{"formula": "AuSb2O6", "sg": "P21/c", "xc": "r2SCAN", "elastic constant (C46) [GPa]": -8.9}
{"formula": "Rb₂LaUTe₄", "sg": "#10", "xc": "r2SCAN+rVV10", "sizes of spin moments (with spin-orbit coupling, U) [μB]": 2.66, "net spin moment (with spin-orbit coupling) [μB per formula unit]": 2.89}
{"formula": "Bi2PdIrO8", "sg": "P2/m", "xc": "r2SCAN", "net magnetic moment [μB per atom]": 0.00}
{"formula": "Zr₆CoGe₂", "sg": "#189", "xc": "r2SCAN", "reflectance (450 nm) [%]": 49, "reflectance (550 nm) [%]": 53, "reflectance (633 nm) [%]": 53, "reflectance (650 nm) [%]": 55}
{"formula": "C₅H₉Cl₄FeN₂", "sg": "#4", "xc": "r2SCAN+rVV10", "mean Bader basin volume (N) [Å³]": 11.1, "mean Bader basin volume (H) [Å³]": 6.2, "mean Bader basin volume (Fe) [Å³]": 11.1, "mean Bader basin volume (C) [Å³]": 9.9, "mean Bader basin volume (Cl) [Å³]": 33.3}
{"formula": "Ag₃Bi₄O₁₂", "sg": "#204", "xc": "r2SCAN", "colour CIELAB (L*)": 58, "colour CIELAB (a*)": 4, "colour CIELAB (b*)": -5, "colour CIELAB (C*)": 6}
{"formula": "ZrB₁₂H₁₂", "sg": "#15", "xc": "r2SCAN", "electron mass within layers [m_e]": 0.57, "electron density of states mass [m_e]": 3.0, "effective density of conduction states at 300 K [per cm³]": 1.3e+20, "distance to the next conduction band of its spin [eV]": 0.39, "hole mass [m_e]": 1.7, "hole mass within layers [m_e]": 1.1}
{"formula": "CaMgPt4", "sg": "F-43m", "xc": "r2SCAN", "interband ε2 (3 eV)": 11, "interband ε2 (5 eV)": 6.0}
{"formula": "Mg2Pt9Ag", "sg": "P4/mmm", "xc": "r2SCAN", "nearest neighbours (Mg–Pt) [Å]": 2.77, "nearest neighbours (Pt–Pt) [Å]": 2.77, "nearest neighbours (Pt–Ag) [Å]": 2.79}
{"formula": "Ba₂PdSb₂", "sg": "#12", "xc": "r2SCAN+rVV10", "unscreened plasma energy of free electrons [eV]": 2.00, "least unscreened plasma energy over polarisations [eV]": 0.96, "lowest plasmon [eV]": 11.11, "sunlight absorbed by an opaque piece [%]": 61, "daylight through a 10 nm film [%]": 39, "width of hyperbolic range [eV]": 0.16}
{"formula": "YAu₂Ge₂", "sg": "#139", "xc": "r2SCAN", "mean interband ε2 from 800 to 2500 nm": 29}
{"formula": "MnSc₂S₄", "sg": "#12", "xc": "r2SCAN", "electrons per atom (filled shells, Mn 3d)": 5.3, "band centre from the valence band top (filled shells, Mn 3d) [eV]": -2.69, "electrons per atom (filled shells, Sc 3d)": 1.6, "electrons per atom (filled shells, S 3p)": 4.9, "band centre from the valence band top (filled shells, S 3p) [eV]": -2.59}
{"formula": "YScSe₂", "sg": "#166", "xc": "r2SCAN", "nearest neighbours (Sc–Se) [Å]": 2.75, "nearest neighbours (Y–Se) [Å]": 2.87}
{"formula": "BiInS3", "sg": "P21/m", "xc": "r2SCAN + SOC", "valence spin splitting [meV]": 0.00, "valence spin splitting coefficient α [eV Å]": 0.00, "conduction spin splitting [meV]": 0.00, "conduction spin splitting coefficient α [eV Å]": 0.00}
{"formula": "Na₃Li₅Br₈", "sg": "#166", "xc": "r2SCAN", "energy above hull [meV/atom]": 17, "cohesive energy [eV/atom]": 3.11, "density [g/cm³]": 3.39}
{"formula": "Sc₂HfPt₂", "sg": "#127", "xc": "r2SCAN", "nearest neighbours (Sc–Pt) [Å]": 2.76, "nearest neighbours (Hf–Pt) [Å]": 2.79}
{"formula": "FeRuRhSn", "sg": "#216", "xc": "r2SCAN", "magnetisation [T]": 0.92, "spin polarisation at Fermi level [%]": -30}
{"formula": "C₈H₈Br₂N₄O₂Re", "sg": "#15", "xc": "r2SCAN+rVV10", "mean electron effective mass [electron masses]": 11.00}
{"formula": "Zr₄Cr₄MnFe₃", "sg": "#38", "xc": "r2SCAN", "electrons per atom (filled shells, Fe 3d)": 6.7, "band centre from the Fermi level (filled shells, Fe 3d) [eV]": -2.65}
{"formula": "Hf₄BiSbAs₂", "sg": "#187", "xc": "r2SCAN", "elastic constant (C11) [GPa]": 167, "elastic constant (C12) [GPa]": 81.9, "elastic constant (C13) [GPa]": 93.2, "elastic constant (C33) [GPa]": 188, "elastic constant (C44) [GPa]": 107}
{"formula": "SrIrGe₂Si", "sg": "#107", "xc": "r2SCAN", "reflectance (450 nm) [%]": 41, "reflectance (550 nm) [%]": 54, "reflectance (633 nm) [%]": 64, "reflectance (650 nm) [%]": 65}
{"formula": "CaLaC₄", "sg": "#12", "xc": "r2SCAN", "volume [Å³ per atom]": 16.5}
{"formula": "RhGeSbO₆", "sg": "#163", "xc": "r2SCAN", "electron mass (in the ab plane) [m_e]": 1.5, "electron mass (along c) [m_e]": 0.82}
{"formula": "SrCaMg₂", "sg": "#123", "xc": "r2SCAN", "remark": "metallic, and in good metals electrons carry most of the heat", "bulk over shear modulus": 1.64, "longitudinal sound speed [km/s]": 4.44, "transverse sound speed [km/s]": 2.58, "mean sound speed [km/s]": 2.86, "Debye temperature [K]": 262, "minimum lattice thermal conductivity [W/(m K)]": 0.51}